Calculated properties

Ti2WMoSe8 (space group Imm2)
functional: HSE06+D3(BJ)
electronic DOS in a window of about ±0.4 eV centered on the Fermi energy: 0.152 states/eV per atom

V2GaC (space group P63/mmc), Nb substituting for Ga, 1 in 8
functional: r2SCAN+SOC
electronic DOS in a window of about ±0.4 eV centered on the Fermi energy: 0.537 states/eV per atom

A15 Nb3Si
functional: WC
electronic DOS in a window of about ±0.4 eV centered on the Fermi energy: 1.097 states/eV per atom

MnSn2SbO8 (space group Cmmm)
functional: r²SCAN
electronic DOS in a window of about ±0.4 eV centered on the Fermi energy: 0.084 states/eV per atom
spin polarization P close to the Fermi level: 99.99 %
maximum local spin moment: 3.475 μ_B

Sc2IrCuAl4 (space group Pm)
functional: r²SCAN
electronic DOS in a window of about ±0.4 eV centered on the Fermi energy: 0.400 states/eV per atom

hexagonal Ag1 Au1 (space group P-6m2, no. 187)
functional: r²SCAN
electronic DOS in a window of about ±0.4 eV centered on the Fermi energy: 0.270 states/eV per atom

MgY2S3 (space group P-3m1), neutral S vacancy (next to 3 Mg and 3 Y), 24-atom cell
functional: HSE12s
electronic DOS in a window of about ±0.4 eV centered on the Fermi energy: 0.242 states/eV per atom

rhombohedral Al9 Sr1 Y2 (space group R-3m, no. 166), zirconium-for-strontium substitution, 1 out of 4
functional: r2SCAN+SOC
electronic DOS in a window of about ±0.4 eV centered on the Fermi energy: 0.439 states/eV per atom

trigonal Ag3 In9 Ni2 Pd1 (space group P3m1, no. 156)
functional: BEEF-vdW
electronic DOS in a window of about ±0.4 eV centered on the Fermi energy: 0.367 states/eV per atom

tetragonal Ag1 La4 Zn3 (space group P4/mmm, no. 123), scandium-for-lanthanum substitution (next to 4 Ag, 6 La and 4 Zn), 1 out of 16
functional: HSE06
electronic DOS in a window of about ±0.4 eV centered on the Fermi energy: 0.779 states/eV per atom

cubic K2 O6 Ta1 Zr1 (space group Fm-3m, no. 225)
functional: SOGGA
electronic DOS in a window of about ±0.4 eV centered on the Fermi energy: 0.480 states/eV per atom

Hf2Ni2Sn (space group P42/mnm), (100) surface, 3.5 Å film
functional: HSE06
electronic DOS in a window of about ±0.4 eV centered on the Fermi energy: 0.750 states/eV per atom